First-principles data

Q: What does a collision-limit estimate on PBE0-D3(BJ) give for the gas-phase reaction CoCp(CO)(SMe2) → CoCp(CO) + Me2S (remark: not checked against measurements; a ground state's spin is unsure)?
A: The upper-bound log10 k(p→∞) at 200 °C, with k in s⁻¹ is 12.6.

Q: What does a collision-limit estimate on CCSD(T)//PBE0-D3(BJ) give for the gas-phase reaction SiMe3(SiH3) → SiMe3 + SiH3 (remark: not checked against measurements)?
A: The upper-bound log10 k(p→∞) at 200 °C, with k in s⁻¹ is -17.5, the upper-bound log10 k(p→∞) at 300 °C, with k in s⁻¹ is -11.3 and the upper-bound log10 k(p→∞) at 400 °C, with k in s⁻¹ is -6.9.

Task: estimate the a collision-limit estimate on PBE0-D3(BJ) result for the gas-phase reaction Mo(CO)5(py) → Mo(CO)5 + pyridine (py: pyridine) (remark: not checked against measurements).
Answer: upper-bound log10 k(p→∞) at 200 °C, with k in s⁻¹ 3.6, upper-bound log10 k(p→∞) at 300 °C, with k in s⁻¹ 6.3 and upper-bound log10 k(p→∞) at 400 °C, with k in s⁻¹ 8.2

Q: What does a collision-limit estimate on CCSD(T)//PBE0-D3(BJ) give for the gas-phase reaction MoCpMe(CO)3 → MoMe(CO)3 + Cp (remark: not checked against measurements)?
A: The upper-bound log10 k(p→∞) at 200 °C, with k in s⁻¹ is -27.0, the upper-bound log10 k(p→∞) at 300 °C, with k in s⁻¹ is -18.6 and the upper-bound log10 k(p→∞) at 400 °C, with k in s⁻¹ is -12.7.

Task: estimate the a collision-limit estimate on CCSD(T)//PBE0-D3(BJ) result for the gas-phase reaction [Be(NMe2)2]2 → 2 Be(NMe2)2 (remark: not checked against measurements).
Answer: upper-bound log10 k(p→∞) at 200 °C, with k in s⁻¹ -5.5, upper-bound log10 k(p→∞) at 300 °C, with k in s⁻¹ -1.1 and upper-bound log10 k(p→∞) at 400 °C, with k in s⁻¹ 1.9

Task: estimate the a collision-limit estimate on ωB97M(2)//PBE0-D3(BJ) result for the gas-phase reaction GeMe2F2 → GeMeF2 + Me (remark: not checked against measurements).
Answer: upper-bound log10 k(p→∞) at 200 °C, with k in s⁻¹ -19.9, upper-bound log10 k(p→∞) at 300 °C, with k in s⁻¹ -13.2 and upper-bound log10 k(p→∞) at 400 °C, with k in s⁻¹ -8.4

Q: What does a collision-limit estimate on CCSD(T)//PBE0-D3(BJ) give for the gas-phase reaction Ru(acac)2(CO)2 → Ru(acac)(CO)2 + acac (acac: acetylacetonato) (remark: not checked against measurements)?
A: The upper-bound log10 k(p→∞) at 200 °C, with k in s⁻¹ is -13.5, the upper-bound log10 k(p→∞) at 300 °C, with k in s⁻¹ is -7.3 and the upper-bound log10 k(p→∞) at 400 °C, with k in s⁻¹ is -3.0.

Q: What does a collision-limit estimate on CCSD(T)//PBE0-D3(BJ) give for the gas-phase reaction GaF3(OMe2) → GaF3 + Me2O (remark: not checked against measurements)?
A: The upper-bound log10 k(p→∞) at 200 °C, with k in s⁻¹ is 3.1, the upper-bound log10 k(p→∞) at 300 °C, with k in s⁻¹ is 5.6 and the upper-bound log10 k(p→∞) at 400 °C, with k in s⁻¹ is 7.3.